Simulation summary

compound; system; functional; remark; result
amorphous 1:4:1 indium-gallium-zinc oxide; O atom (bonded to 3 Ga at 1.88 to 1.99 Å), defect-free, quenched sample 1; LAK on r²SCAN geometries; "such values missed their lab check; a learned potential made the glass"; ¹⁷O quadrupolar coupling constant C_Q 3.89 MHz
underdense amorphous InGaZnO4 of density 5.24 g/cm³; "In atom (neighbours O at 2.16, 2.18, 2.19 and 2.33 Å; H at 1.73 Å; nearest metal In at 3.16 Å; 1.73 Å from the defect) at interstitial H (charge -1; as H on metal; nearest metals In at 1.7 Å, Ga at 3.1 Å, Ga at 3.5 Å, Zn at 3.7 Å and Ga at 3.7 Å)"; r²SCAN; "not checked against measurements; a learned potential made the glass; usually not the lowest form at this charge; without the cell's charged background, about 0.2 eV higher per unit of positive charge; with the core hole its sign may differ"; "In 1s binding energy shift without final-state effects, relative to the In average in the defect-free film 0.48 eV; In 1s binding energy shift in the initial-state approximation, relative to the same atom without the defect -0.64 eV"